Within HISS, a Zn_Al center (site 1 of 2) in Al₃Sc₉O₂ [P-3m1] (1 out of 6) is found to have a N(E) within ~0.4 eV of E_F of 0.720 states/eV per atom. Within LDA, a neutral In-on-Ge antisite in Sr3AuIn3Ge2 [P31m] (27-atom cell) is found to have a N(E) within ~0.4 eV of E_F of 0.334 states/eV per atom.